First-principles data

| Compound | Space group | System | Functional | Remark | Result |
|---|---|---|---|---|---|
| CuPt-ordered Ga2PAs | R3m | +1% isotropic strain within the (0001) plane | GFN1-xTB (tight binding) | - | strain-induced change in total energy 1.853 meV atom⁻¹; mean biaxial stress (tension positive) 1.277 GPa |
| cubic ZnMn2Te4 | Fd-3m | +1.6% isotropic strain within the (110) plane | SevenNet-l3i5 (machine-learned potential) | - | strain-induced change in total energy 3.633 meV atom⁻¹; mean biaxial stress (tension positive) 1.306 GPa |
| orthorhombic W2MoSi6 | C222 | -0.5% isotropic strain within the (001) plane | DFT-r2SCAN | - | strain-induced change in total energy 0.945 meV atom⁻¹; mean biaxial stress (tension positive) -2.295 GPa |
| 24R-silicon carbide | R3m | strained +3% in shear between [1-100] and [0001] | PET-OMat-S (machine-learned potential) | - | strain-induced change in total energy 4.687 meV atom⁻¹; shear stress τ 4.753 GPa |
| monoclinic Cd3In2GeO8 | Cm | -1% isotropic strain within the (001) plane | SevenNet-0+D3(BJ) (machine-learned potential) | - | strain-induced change in total energy 1.151 meV atom⁻¹; mean biaxial stress (tension positive) -1.366 GPa |
| Ag2Cu3 | R-3m | +1.12% shear strain between [1-100] and [0001] | SevenNet-l3i5 (machine-learned potential) | - | strain-induced change in total energy 0.144 meV atom⁻¹; shear stress τ 0.284 GPa |
| orthorhombic silica | Pna21 | +1.5% uniaxial deformation along [001] | MACE-MPA-0 (machine-learned potential) | - | strain-induced change in total energy 0.736 meV atom⁻¹; σ_uniaxial (tensile > 0) 0.968 GPa |
| rhombohedral Sn3SiO8 | R-3 | +3% (10-10) biaxial strain, out-of-plane dimension fixed | DFT-PBE | doubtful | strain-induced change in total energy 25.69 meV atom⁻¹ |
| InScSTe2 | - | atomically thin sheet, in-plane strain: +2%, biaxial | DFT (LDA) | - | strain-induced change in total energy 7.209 meV atom⁻¹; mean in-plane stress (σxx + σyy)/2 (negative in compression) 2.075 N/m |
| MnFeNi6 | P4/mmm | -0.5% biaxial strain in the (001) plane | MEAM (force field) | - | strain-induced change in total energy 0.439 meV atom⁻¹; mean biaxial stress (tension positive) -1.258 GPa |
| monoclinic PdNi3Ge2Si2 | Pm | +2.4% (100) biaxial strain, out-of-plane dimension fixed | DFT (LDA) | doubtful | strain-induced change in total energy 16.74 meV atom⁻¹ |
| rhombohedral ZnIn5 | R32 | +1% isotropic strain within the (0001) plane | DFT-r2SCAN | doubtful | strain-induced change in total energy 0.735 meV atom⁻¹ |
| TaVP2 | C2 | -1% biaxial strain in the (001) plane | DFT-PBEsol | - | strain-induced change in total energy 4.388 meV atom⁻¹; mean biaxial stress (tension positive) -4.880 GPa |
| zinc-blende GaN | F-43m | +1.5% biaxial strain in the (001) plane, other dimensions held | DFT-PBE | - | strain-induced change in total energy 6.138 meV atom⁻¹; mean biaxial stress (tension positive) 5.398 GPa |
| FeRhGe | P-62m | +4.5% shear strain between [11-20] and [1-100] | PET-OMat-S (machine-learned potential) | - | strain-induced change in total energy 4.107 meV atom⁻¹; shear stress τ 2.071 GPa |
| trigonal Cd2Hg2S3Se | P3m1 | -1% isotropic strain within the (10-10) plane | DFT-PBE | - | strain-induced change in total energy 1.126 meV atom⁻¹; mean biaxial stress (tension positive) -0.675 GPa |
| Ni2P | P-62m | -2.4% uniaxial strain along [0001] | DFT-r2SCAN | doubtful | strain-induced change in total energy 2.483 meV atom⁻¹ |
| rhombohedral LaBiFe2O6 | R3 | -1% isotropic strain within the (0001) plane | SevenNet-0 (machine-learned potential) | - | strain-induced change in total energy 1.978 meV atom⁻¹; mean biaxial stress (tension positive) -2.499 GPa |
| Mo2SSe3 | P3m1 | +3% biaxial strain in the (0001) plane, other dimensions held | rev-vdW-DF2 | - | strain-induced change in total energy 23.46 meV atom⁻¹; mean biaxial stress (tension positive) 6.156 GPa |
| tetragonal CsSnCl2Br | P4/mmm | +3% (001) biaxial strain, out-of-plane dimension fixed | SCAN | doubtful | strain-induced change in total energy 11.81 meV atom⁻¹ |
| monoclinic ZrPtS4 | P2/m | uniaxial [010] strain of -4.5%, laterally clamped | PBE+D3(BJ) | - | strain-induced change in total energy 22.06 meV atom⁻¹; σ_uniaxial (tensile > 0) -8.070 GPa |
| orthorhombic SrScSn2Si2 | Amm2 | -1.5% isotropic strain within the (001) plane | DFT-PBEsol | doubtful | strain-induced change in total energy 3.831 meV atom⁻¹ |
| monoclinic TaNbO5 | P2/m | +0.75% isotropic strain within the (001) plane | PET-MAD-S 1.6 (machine-learned potential) | - | strain-induced change in total energy 1.722 meV atom⁻¹; mean biaxial stress (tension positive) 2.746 GPa |
| CdZnSeTe | P3m1 | -1.5% biaxial strain in the (10-10) plane | PBEsol+D3(BJ) | doubtful: it includes the strain energy of another functional's geometry | strain-induced change in total energy -8.302 meV atom⁻¹ |
| rhombohedral Mg2TiSiO6 | R3 | -2% uniaxial deformation along [1-100] | rigid-ion Morse (force field) | - | strain-induced change in total energy 3.330 meV atom⁻¹; σ_uniaxial (tensile > 0) -5.502 GPa |
| orthorhombic YScIn2N4 | Pmmm | +3% uniaxial deformation along [001] | DFT-PBE | - | strain-induced change in total energy 9.905 meV atom⁻¹; σ_uniaxial (tensile > 0) 7.764 GPa |
| rhombohedral CoNiO3 | R-3 | -3% isotropic strain within the (0001) plane | CHGNet 0.3.0 (machine-learned potential) | - | strain-induced change in total energy 7.936 meV atom⁻¹; mean biaxial stress (tension positive) -4.755 GPa |
| trigonal Cd3Zn3S5Se | P3m1 | uniaxial [11-20] strain of +3%, laterally clamped | Stillinger-Weber (force field) | - | strain-induced change in total energy 8.132 meV atom⁻¹; σ_uniaxial (tensile > 0) 3.761 GPa |
| Bi2Sb2Se3Te3 | R3m | +2% uniaxial strain along [1-100], other dimensions held | PBE+D3(BJ) | - | strain-induced change in total energy 2.997 meV atom⁻¹; σ_uniaxial (tensile > 0) 1.603 GPa |
| orthorhombic TiW | Cmmm | +1.6% (010) biaxial strain, out-of-plane dimension fixed | MACE-MPA-0 (machine-learned potential) | - | strain-induced change in total energy 9.749 meV atom⁻¹; mean biaxial stress (tension positive) 5.823 GPa |
| Sn2GeSi | Pmm2 | +1% biaxial strain in the (001) plane, other dimensions held | PET-OMat-S (machine-learned potential) | - | strain-induced change in total energy 1.961 meV atom⁻¹; mean biaxial stress (tension positive) 1.065 GPa |
| hexagonal-diamond germanium | - | uniaxial [11-20] strain of +1%, laterally clamped | Tersoff (force field) | - | strain-induced change in total energy 1.095 meV atom⁻¹; σ_uniaxial (tensile > 0) 1.541 GPa |